Simulation summary

r2SCAN+rVV10 run on one Br atom on free-standing graphene with a four-atom hole (one C and its three neighbours) whose 6 rim atoms each carry one H, at the landing position (remark: within the noise) finished: frozen-sheet ν̃_harm of the highest guest mode = 83 cm⁻¹, harmonic wavenumber ν̃ of the 2nd highest guest mode (rigid membrane) = 45 cm⁻¹, 3rd highest harmonic normal-mode frequency of the guest with all host atoms frozen = 26 cm⁻¹